Computed values

formula; space group; system; theory; result
Al2WO6; P-31m; neutral point defect V_Al, 27 atoms per supercell, pure elements as reference; r2SCAN meta-GGA; formation energy 12.4 eV
cubic antiperovskite Na3TeH; -; point defect Sb_Te, on 1 of 8 sublattice sites; DFT-LDA; "calculated widest gap near the Fermi level 1.716 eV; calculated gap between filled and empty levels 0.000 eV"